| Compound | Symmetry | Case | Functional | Result |
|---|---|---|---|---|
| orthorhombic ditungsten carbide | - | neutral C vacancy (V_C), 24-atom host supercell, W-rich regime | PBEsol | formation energy 0.37 eV |
| (110) PdNiZn2 surface | Pmmm, No. 47 | film thickness 6.5 Å | PBE | mean distance to the nearest neighbour 2.520 Å; distance between the film's outermost nuclei 4.439 Å; shortest distance between two atoms 2.417 Å |